Calculated properties

Q: What does a collision-limit estimate on ωB97M(2)//PBE0-D3(BJ) give for the gas-phase reaction [AlH2(SH)]2 → 2 AlH2(SH) (remark: not checked against measurements)?
A: The upper-bound log10 k(p→∞) at 200 °C, with k in s⁻¹ is 2.2, the upper-bound log10 k(p→∞) at 300 °C, with k in s⁻¹ is 5.1 and the upper-bound log10 k(p→∞) at 400 °C, with k in s⁻¹ is 7.1.

Q: What does a collision-limit estimate on CCSD(T)//PBE0-D3(BJ) give for the gas-phase reaction PCl5 → PCl4 + Cl (remark: not checked against measurements)?
A: The upper-bound log10 k(p→∞) at 200 °C, with k in s⁻¹ is -7.1, the upper-bound log10 k(p→∞) at 300 °C, with k in s⁻¹ is -2.6 and the upper-bound log10 k(p→∞) at 400 °C, with k in s⁻¹ is 0.5.

Q: What does a collision-limit estimate on PBE0-D3(BJ) give for the gas-phase reaction Al2Me6 → 2 AlMe3 (remark: not checked against measurements)?
A: The upper-bound log10 k(p→∞) at 200 °C, with k in s⁻¹ is 9.0, the upper-bound log10 k(p→∞) at 300 °C, with k in s⁻¹ is 10.7 and the upper-bound log10 k(p→∞) at 400 °C, with k in s⁻¹ is 11.8.

Task: estimate the a collision-limit estimate on PBE0-D3(BJ) result for the gas-phase reaction Si(OMe)3(acac) → Si(OMe)2(acac) + OMe (acac: acetylacetonato) (remark: not checked against measurements).
Answer: upper-bound log10 k(p→∞) at 200 °C, with k in s⁻¹ -10.1, upper-bound log10 k(p→∞) at 300 °C, with k in s⁻¹ -4.9 and upper-bound log10 k(p→∞) at 400 °C, with k in s⁻¹ -1.3

Q: What does a collision-limit estimate on CCSD(T)//PBE0-D3(BJ) give for the gas-phase reaction SnMe3Br → SnMe3 + Br (remark: not checked against measurements)?
A: The upper-bound log10 k(p→∞) at 200 °C, with k in s⁻¹ is -23.1, the upper-bound log10 k(p→∞) at 300 °C, with k in s⁻¹ is -16.2 and the upper-bound log10 k(p→∞) at 400 °C, with k in s⁻¹ is -11.3.

Task: estimate the a collision-limit estimate on ωB97M-V//PBE0-D3(BJ) result for the gas-phase reaction AlFCl2 → AlFCl + Cl (remark: not checked against measurements).
Answer: upper-bound log10 k(p→∞) at 200 °C, with k in s⁻¹ -37.0, upper-bound log10 k(p→∞) at 300 °C, with k in s⁻¹ -27.6 and upper-bound log10 k(p→∞) at 400 °C, with k in s⁻¹ -21.0

Q: What does a collision-limit estimate on ωB97M(2)//PBE0-D3(BJ) give for the gas-phase reaction NbOCl3 → NbOCl2 + Cl (remark: not checked against measurements)?
A: The upper-bound log10 k(p→∞) at 200 °C, with k in s⁻¹ is -30.2, the upper-bound log10 k(p→∞) at 300 °C, with k in s⁻¹ is -21.9 and the upper-bound log10 k(p→∞) at 400 °C, with k in s⁻¹ is -16.1.

Task: estimate the a collision-limit estimate on CCSD(T)//PBE0-D3(BJ) result for the gas-phase reaction Ta(OH) → Ta + OH (remark: not checked against measurements; spin-orbit coupling is treated only roughly; a large T1 diagnostic; the program warned about an electronic state).
Answer: upper-bound log10 k(p→∞) at 200 °C, with k in s⁻¹ -33.9, upper-bound log10 k(p→∞) at 300 °C, with k in s⁻¹ -25.2 and upper-bound log10 k(p→∞) at 400 °C, with k in s⁻¹ -19.1

Q: What does a collision-limit estimate on CCSD(T)//PBE0-D3(BJ) give for the gas-phase reaction S(NH2)2 → S(NH2) + NH2 (remark: not checked against measurements)?
A: The upper-bound log10 k(p→∞) at 200 °C, with k in s⁻¹ is -8.4, the upper-bound log10 k(p→∞) at 300 °C, with k in s⁻¹ is -3.7 and the upper-bound log10 k(p→∞) at 400 °C, with k in s⁻¹ is -0.4.

Q: What does a collision-limit estimate on r2SCAN-D4//PBE0-D3(BJ) give for the gas-phase reaction IrCp(CO)(PMe3) → IrCp(PMe3) + CO (remark: not checked against measurements)?
A: The upper-bound log10 k(p→∞) at 200 °C, with k in s⁻¹ is -17.0, the upper-bound log10 k(p→∞) at 300 °C, with k in s⁻¹ is -10.8 and the upper-bound log10 k(p→∞) at 400 °C, with k in s⁻¹ is -6.5.

Task: estimate the a collision-limit estimate on PBE0-D3(BJ) result for the gas-phase reaction LaCp2(CF3) → LaCp2 + CF3 (remark: not checked against measurements).
Answer: upper-bound log10 k(p→∞) at 200 °C, with k in s⁻¹ -16.6, upper-bound log10 k(p→∞) at 300 °C, with k in s⁻¹ -10.5 and upper-bound log10 k(p→∞) at 400 °C, with k in s⁻¹ -6.3

Task: estimate the a collision-limit estimate on PBE0-D3(BJ) result for the gas-phase reaction Sr(C5Me5)2 → Sr(C5Me5) + C5Me5 (remark: not checked against measurements).
Answer: upper-bound log10 k(p→∞) at 200 °C, with k in s⁻¹ -14.6, upper-bound log10 k(p→∞) at 300 °C, with k in s⁻¹ -8.5 and upper-bound log10 k(p→∞) at 400 °C, with k in s⁻¹ -4.3

Task: estimate the a collision-limit estimate on ωB97M-V//PBE0-D3(BJ) result for the gas-phase reaction AlCl2(hfac) → AlCl2 + hfac (hfac: hexafluoroacetylacetonato) (remark: not checked against measurements).
Answer: upper-bound log10 k(p→∞) at 200 °C, with k in s⁻¹ -42.4, upper-bound log10 k(p→∞) at 300 °C, with k in s⁻¹ -31.3 and upper-bound log10 k(p→∞) at 400 °C, with k in s⁻¹ -23.4

Q: What does a collision-limit estimate on ωB97M(2)//PBE0-D3(BJ) give for the gas-phase reaction In(OH)2 → In(OH) + OH (remark: not checked against measurements)?
A: The upper-bound log10 k(p→∞) at 200 °C, with k in s⁻¹ is -2.3, the upper-bound log10 k(p→∞) at 300 °C, with k in s⁻¹ is 1.0 and the upper-bound log10 k(p→∞) at 400 °C, with k in s⁻¹ is 3.3.

Q: What does a collision-limit estimate on r2SCAN-D4//PBE0-D3(BJ) give for the gas-phase reaction Ga(tfac)3 → Ga(tfac)2 + tfac (tfac: trifluoroacetylacetonato) (remark: not checked against measurements)?
A: The upper-bound log10 k(p→∞) at 200 °C, with k in s⁻¹ is -20.2, the upper-bound log10 k(p→∞) at 300 °C, with k in s⁻¹ is -12.9 and the upper-bound log10 k(p→∞) at 400 °C, with k in s⁻¹ is -7.8.

Task: estimate the a collision-limit estimate on r2SCAN-D4//PBE0-D3(BJ) result for the gas-phase reaction BF2Cl → BFCl + F (remark: not checked against measurements).
Answer: upper-bound log10 k(p→∞) at 200 °C, with k in s⁻¹ -57.8, upper-bound log10 k(p→∞) at 300 °C, with k in s⁻¹ -44.7 and upper-bound log10 k(p→∞) at 400 °C, with k in s⁻¹ -35.4

Q: What does a collision-limit estimate on ωB97M(2)//PBE0-D3(BJ) give for the gas-phase reaction Zn(allyl)2 → Zn(allyl) + allyl (remark: not checked against measurements)?
A: The upper-bound log10 k(p→∞) at 200 °C, with k in s⁻¹ is -7.3, the upper-bound log10 k(p→∞) at 300 °C, with k in s⁻¹ is -2.6 and the upper-bound log10 k(p→∞) at 400 °C, with k in s⁻¹ is 0.7.

Task: estimate the a collision-limit estimate on ωB97M(2)//PBE0-D3(BJ) result for the gas-phase reaction TeHCl → TeH + Cl (remark: not checked against measurements; spin-orbit coupling is treated only roughly).
Answer: upper-bound log10 k(p→∞) at 200 °C, with k in s⁻¹ -11.6, upper-bound log10 k(p→∞) at 300 °C, with k in s⁻¹ -6.9 and upper-bound log10 k(p→∞) at 400 °C, with k in s⁻¹ -3.6

Q: What does a collision-limit estimate on CCSD(T)//PBE0-D3(BJ) give for the gas-phase reaction NbCl4(NiPr2) → NbCl4 + NiPr2 (remark: not checked against measurements)?
A: The upper-bound log10 k(p→∞) at 200 °C, with k in s⁻¹ is -8.5, the upper-bound log10 k(p→∞) at 300 °C, with k in s⁻¹ is -3.4 and the upper-bound log10 k(p→∞) at 400 °C, with k in s⁻¹ is 0.1.

Q: What does a collision-limit estimate on CCSD(T)//PBE0-D3(BJ) give for the gas-phase reaction InH2(NH2) → InH(NH2) + H (remark: not checked against measurements)?
A: The upper-bound log10 k(p→∞) at 200 °C, with k in s⁻¹ is -16.9, the upper-bound log10 k(p→∞) at 300 °C, with k in s⁻¹ is -11.0 and the upper-bound log10 k(p→∞) at 400 °C, with k in s⁻¹ is -6.9.

Q: What does a collision-limit estimate on PBE0-D3(BJ) give for the gas-phase reaction BHF2 → BHF + F (remark: not checked against measurements)?
A: The upper-bound log10 k(p→∞) at 200 °C, with k in s⁻¹ is -60.1, the upper-bound log10 k(p→∞) at 300 °C, with k in s⁻¹ is -46.5 and the upper-bound log10 k(p→∞) at 400 °C, with k in s⁻¹ is -37.0.

Task: estimate the a collision-limit estimate on ωB97M(2)//PBE0-D3(BJ) result for the gas-phase reaction Si(SiH3)Cl3 → Si(SiH3)Cl2 + Cl (remark: not checked against measurements).
Answer: upper-bound log10 k(p→∞) at 200 °C, with k in s⁻¹ -32.0, upper-bound log10 k(p→∞) at 300 °C, with k in s⁻¹ -23.4 and upper-bound log10 k(p→∞) at 400 °C, with k in s⁻¹ -17.3

Task: estimate the a collision-limit estimate on ωB97M(2)//PBE0-D3(BJ) result for the gas-phase reaction Ir(OAc)3 → Ir(OAc)2 + OAc (remark: not checked against measurements).
Answer: upper-bound log10 k(p→∞) at 200 °C, with k in s⁻¹ -17.2, upper-bound log10 k(p→∞) at 300 °C, with k in s⁻¹ -10.7 and upper-bound log10 k(p→∞) at 400 °C, with k in s⁻¹ -6.1

Task: estimate the a collision-limit estimate on CCSD(T)//PBE0-D3(BJ) result for the gas-phase reaction WCl5(NH2) → WCl5 + NH2 (remark: not checked against measurements; spin-orbit coupling is treated only roughly).
Answer: upper-bound log10 k(p→∞) at 200 °C, with k in s⁻¹ -6.2, upper-bound log10 k(p→∞) at 300 °C, with k in s⁻¹ -2.0 and upper-bound log10 k(p→∞) at 400 °C, with k in s⁻¹ 1.0